Simulation summary

harmonic transition-state theory on rev-vdW-DF2 gives CO loss from Rh(CO)4* to give Rh(CO)3* and CO* on Rh(111) with a pre-existing adlayer of 4.0 CO per nm² (supercell area of 1.01 nm²) (remark: this method missed its lab check on clean surfaces' barriers) a log₁₀(k_−1/s⁻¹), reverse step, per site with θ = 1 for each reacting adsorbate, T = 300 °C of 7.6.

r2SCAN+rVV10 predicts that monoclinic (P21/c) ZrO2 with La on 12.5% of the cation sites and compensating vacancies on 3.12% of the O sites, with the dopants clustered on neighbouring sites (stress-free, Zr28La4O62 cell) (remark: a more distorted form of the stress-free monoclinic phase is lower) has a mean Bader charge on La atoms of 2.15 e, a mean Bader charge on Zr atoms of 2.67 e and a mean Bader charge on O atoms of -1.34 e.

PBEsol on HSE06 geometries gives interstitial B in zinc-blende SiGe (space group F-43m) (an ordered alloy, charge 0, spin 1/2, about Cs symmetry, nucleus: Si with 4 Ge at 2.37 to 2.40 Å, 5.5 Å from the atom with the most spin, mean of 2 alike) (remark: this charge is never the stable one) an integrated spin magnetization in the atom's Voronoi volume of 0.014 electrons.

r2SCAN-D4/SMD//B3LYP-D4 gives the aqueous cleavage of the Ge-Si bond of Ge(OSiH3)2(SiH3)-SiH3 (a cluster model of SiGe under its native oxide) by HF2⁻ (3 further explicit waters, etchant at 1 mol/L, an alternative to the lowest path found, associative path) (remark: this method missed its lab check; rough, as a constrained structure stands in for a saddle; ωB97M-V's barriers for Ge and SiGe are far above those from measured etch rates) a Gibbs free energy barrier at 25 °C (largest rise from the reactants or any preceding minimum) of 143.9 kJ/mol.

DFT (PBEsol) gives substitutional Ti at the Si site in an amorphous SiO2 stack between Mo(110) electrodes with 1.8 extra O/nm² (2.5 Å from the outer electrode plane, interface 1, nearest neighbours 4 O, 8.9×10¹³ per cm²) (remark: one site in one model; includes another atom's leaving its site; includes a wider rearrangement of the stack; only its sign was checked against measurements) an electron barrier shift (positive for an increase in effective work function) of 0.14 eV.

B2GP-PLYP-D3(BJ)//ωB97X-D3(BJ) gives the gas-phase dissociation InH2(NEt2) → InH(NEt2) + H (remark: not checked against measurements) a bond strength (BDE, 0 K) of 2.93 eV.

r2SCAN+rVV10 gives the band of the bend of NH bonded to three Al (the higher in wavenumber of 2 such; 2 modes per cell) at the reacting site before the step N-H* + HfCl4 → N-HfCl3* + HCl on AlN(10-10) surface with each top-layer Al capped by one NH2 and each top-layer N by one H (0.9 nm² surface cell) an intensity-weighted mean harmonic frequency of 1000 cm-1 and a harmonic freq. (deuterated, H → D) of 767 cm-1.

transition-state theory on r2SCAN+rVV10 gives tricarbonyl(trimethylenemethane)ruthenium adsorbed on a full inhibitor layer of butanoic acid (bound by nPrCOOH + NH2* → C4H7O2* + NH3; 4.3 per nm²), less one molecule per cell, on amorphous Si3N4 with 4.3×10¹⁴ cm⁻² NH2 and 4.3×10¹⁴ cm⁻² NH (cell footprint 1.16 nm², gas pressure set to 10 Pa) (remark: not checked against measurements; one patch of a glass that a learned potential made; the slab has a lower form; with estimated vibrations) a log10 of the fractional coverage of physisorbed or chemisorbed intact molecules in equilibrium with the gas at 250 °C, not counting reactions of -8.7.

HSE06 hybrid DFT predicts that V_O defect in the interface region of a-HfO2 on a-InGaZn4O7 (at a depth of 0.2 Å in amorphous HfO2 from interface 1) (remark: one site in one model; one charge is only metastable; the defect moves or rebonds away from this site; a lower structure may be missing; this method missed its lab check) has an E(+2/0) − EV, with EV of amorphous InGaZn4O7 of 4.56 eV.

r2SCAN+rVV10 predicts that (001)-oriented polar orthorhombic Hf0.5Zr0.5O2 (space group Pca2_1) between short-circuited (110)-oriented molybdenum electrodes (6 cation planes thick, ordered alloy, bcc Mo strained to fit the film, abrupt single-domain model, polarization counted from cubic fluorite, at the interface that the polarization points away from) (remark: not checked against measurements) has an interlayer spacing between the last cation layer of the film and the first electrode layer of 2.78 Å, a vertical buckling in the electrode's terminating layer at the interface of 0.27 Å, an areal charge density σ of the nearer electrode half from Bader analysis of 3.03 e/nm², a mean O Bader charge (outermost O sites of the film) of -1.24 e and a max. height of film O above the film's terminating cation layer of 1.47 Å.

r2SCAN meta-GGA gives t-phase ZrO2 (P42/nmc) with 6.25% Y (cation-site basis) and 1.56% compensating O vacancies (O-site basis) (film constrained in plane to the (001) net of the polar phase, biaxially strained by -3%, own lowest-energy orientation, alloy modeled by one Zr30Y2O63 SQS) (remark: not checked against measurements) an average ion-clamped dielectric constant ε∞ of 5.00.

r2SCAN on r2SCAN+rVV10 geometries gives a C atom (bonded to 3 C and Ru; one of 2 alike) of gaseous tricarbonyl(2,3-dimethylbutadiene)ruthenium (Ru(dmbd)(CO)3) (free gas-phase molecule) a C Bader charge (ground state) of -0.03 e and an atoms-in-molecules (AIM) charge on C with the core vacancy present and its charge counted of -1.20 e.